Compound & Functional & Nearest surface Si distance from adsorbate Pt [Å] & d$_{min}$(Pt_ads-Pt_surf) [Å] & Longest Pt-P bond length in the adsorbate [Å] & Longest F-P bond length in the adsorbate [Å] \\
\hline
Pt(PF3)3 adsorbed on Si-terminated PtSi(011) (axes b < a < c) & rev-vdW-DF2 & 2.41 & 3.07 & 2.27 & 1.58 \\